DFT results

With DD-r2SCANH with spin-orbit coupling, we obtain for LaH2I (space group P-3m1) a DD-r²SCANH direct–fundamental gap difference E_g,dir − E_g of 0.51 eV.
Calculations on rhombohedral Be2(BO3)F (space group R-3c, #167) with DD-r2SCANH yield a DD-r²SCANH direct–fundamental gap difference E_g,dir − E_g of 0.00 eV.
Calculations on NbS4 (space group P-1) with DD-r2SCANH with spin-orbit coupling yield a DD-r²SCANH direct–fundamental gap difference E_g,dir − E_g of 0.04 eV.
Calculations on hexagonal Rb2NiCl6 (space group P6_3mc, #186) with DD-r2SCANH with spin-orbit coupling yield a DD-r²SCANH direct–fundamental gap difference E_g,dir − E_g of 0.10 eV.
Calculations on Rb2As3 (space group Fmmm) with DD-r2SCANH with spin-orbit coupling yield a DD-r²SCANH direct–fundamental gap difference E_g,dir − E_g of 0.00 eV.
With DD-r2SCANH with spin-orbit coupling, we obtain for trigonal K2ThCl6 (space group P-3, #147) a DD-r²SCANH direct–fundamental gap difference E_g,dir − E_g of 0.16 eV.
With DD-r2SCANH, we obtain for rhombohedral KBe2(BO3)F2 (space group R32, #155) a DD-r²SCANH direct–fundamental gap difference E_g,dir − E_g of 0.00 eV.
With DD-r2SCANH with spin-orbit coupling, we obtain for Cs3RbAl4Cl16 (space group Pm) a DD-r²SCANH direct–fundamental gap difference E_g,dir − E_g of 0.00 eV.
With DD-r2SCANH with spin-orbit coupling, we obtain for monoclinic CsWOF5 (space group Cm, #8) a DD-r²SCANH direct–fundamental gap difference E_g,dir − E_g of 0.04 eV.
With DD-r2SCANH with spin-orbit coupling, we obtain for rhombohedral Cu2PtCl6 (space group R-3, #148) a DD-r²SCANH direct–fundamental gap difference E_g,dir − E_g of 0.16 eV.
With DD-r2SCANH, we obtain for trigonal Be(BF4)F (space group P31c, #159) a DD-r²SCANH direct–fundamental gap difference E_g,dir − E_g of 0.00 eV.
Calculations on trigonal Sr2NiH4 (space group P-3m1, #164) with DD-r2SCANH with spin-orbit coupling yield a DD-r²SCANH direct–fundamental gap difference E_g,dir − E_g of 0.00 eV.